Simulation summary

The (11-20) surface of Zr3C in R-3m (9.7 Å film) was studied in GGA-PBEsol, where its density of states within about 0.2 eV of the Fermi energy equals 1.149 states/eV per atom.
Within rVV10, a two-dimensional structure of Ge4SSe3 in P2_1/m (number of layers: 1) is found to have a reciprocal of the direction-averaged inverse hole effective mass of 0.299 m_e.